C17H11Cl2CuHgN5 (space group P-1)
functional: r2SCAN+rVV10
magnitude of C_Q(Hg): 822 MHz
position of the highest-frequency peak in the mercury NQR spectrum: 412 MHz

InAu6Ba2Si (space group R-3m, rhombohedral)
functional: r²SCAN
magnitude of C_Q(Au): 253 MHz
position of the highest-frequency peak in the gold NQR spectrum: 127 MHz

Sc3IrPd2Al3 (space group P-62m)
functional: r²SCAN
magnitude of C_Q(Ir): 429 MHz
position of the highest-frequency peak in the iridium NQR spectrum: 214 MHz

CaY2CuAu2In3 (space group Amm2)
functional: r²SCAN
magnitude of C_Q(Au): 319 MHz
position of the highest-frequency peak in the gold NQR spectrum: 161 MHz

La2IrAu (space group R-3m)
functional: r²SCAN
magnitude of C_Q(Ir): 78.6 MHz
position of the highest-frequency peak in the iridium NQR spectrum: 39.3 MHz
principal component of the electric field gradient at the gold site: 0.95 ×10²¹ V/m²
EFG asymmetry (Au): 0.00
magnitude of C_Q(Au): 12.5 MHz
position of the highest-frequency peak in the gold NQR spectrum: 6.27 MHz

Ga2IrTi (space group Cmcm, orthorhombic)
functional: r²SCAN
magnitude of C_Q(Ir): 286 MHz
position of the highest-frequency peak in the iridium NQR spectrum: 146 MHz

Al8Ir2Ti (space group Immm, orthorhombic)
functional: r²SCAN
magnitude of C_Q(Ir): 375 MHz
position of the highest-frequency peak in the iridium NQR spectrum: 190 MHz

Ga3IrNi2 (space group P4/mmm, tetragonal)
functional: r²SCAN
magnitude of C_Q(Ir): 91.9 MHz
position of the highest-frequency peak in the iridium NQR spectrum: 46.0 MHz

ScAuCaSe3 (space group P2_1/m, monoclinic)
functional: r²SCAN
magnitude of C_Q(Au): 259 MHz
position of the highest-frequency peak in the gold NQR spectrum: 130 MHz

AuCuYCa (space group Amm2, orthorhombic)
functional: r²SCAN
magnitude of C_Q(Au): 220 MHz
position of the highest-frequency peak in the gold NQR spectrum: 110 MHz

ZnIr2Sc2 (space group Immm, orthorhombic)
functional: r²SCAN
magnitude of C_Q(Ir): 810 MHz
position of the highest-frequency peak in the iridium NQR spectrum: 437 MHz

KHgAsSe3 (space group P21/m)
functional: r2SCAN+rVV10
magnitude of C_Q(Hg): 176 MHz
position of the highest-frequency peak in the mercury NQR spectrum: 95.3 MHz

Ba2Mg6RhZn (space group R-3m)
functional: r²SCAN
magnitude of C_Q(Zn): 2.87 MHz
position of the highest-frequency peak in the zinc NQR spectrum: 0.861 MHz

IrMgLa2Ca (space group P4/mmm, tetragonal)
functional: r²SCAN
magnitude of C_Q(La): 31.5 MHz
position of the highest-frequency peak in the lanthanum NQR spectrum: 6.56 MHz

Cs3Cu2HgF9 (space group C2)
functional: r2SCAN+U
magnitude of C_Q(Hg): 19.0 MHz
position of the highest-frequency peak in the mercury NQR spectrum: 10.6 MHz

BeIr2Gd2 (space group Immm, orthorhombic)
functional: r²SCAN
magnitude of C_Q(Ir): 798 MHz
position of the highest-frequency peak in the iridium NQR spectrum: 416 MHz